First-principles data

* the gas-phase dissociative electron attachment e⁻ + Ti(NH2)2(NMe2)2 → Ti(NH2)(NMe2)2⁻ + NH2: r²SCAN-D4//ωB97X-D3(BJ) (remark: not checked against measurements; a ground state's spin is unsure) reaction threshold energy from thermochemistry at 0 K 3.80 eV
* a-InGaZnO (In:Ga:Zn = 1:3:2), Zn atom (bonded to 4 O; 3.16 Å from the defect) at interstitial H (charge -1; as a hydroxyl; nearest metals Zn at 2.4 Å, In at 2.7 Å, In at 2.8 Å, Ga at 2.8 Å and Ga at 3.0 Å): DFT (r2SCAN) (remark: not checked against measurements; a learned potential made the glass; it may ionize in a larger cell; metals trap two of the electrons, and in HSE06 such forms are almost never as stable as charge +1; without the cell's charged background, about 0.2 eV higher per unit of positive charge; with the core hole its sign may differ) initial-state Zn 1s binding energy relative to the average for zinc in the defect-free film -0.04 eV, initial-state Zn 1s core-level binding energy shift relative to the same atom in the defect-free structure -0.04 eV
* bare Mo(110), reaction BuCCH → C6H9* + H* (by C-H scission; BuCCH = 1-hexyne), 1.12 nm² cell: r²SCAN+rVV10 Bader atomic charge of the C atom taking part in the reaction, at the transition state -0.83 e, Bader atomic charge of the H atom taking part in the reaction, at the transition state -0.11 e
* gas-phase dissociative ionization e⁻ + SnEtCl → SnEt + Cl⁺ + 2 e⁻: ωB97M-V//ωB97X-D3(BJ) (remark: not checked against measurements) reaction threshold energy from thermochemistry at 0 K 16.98 eV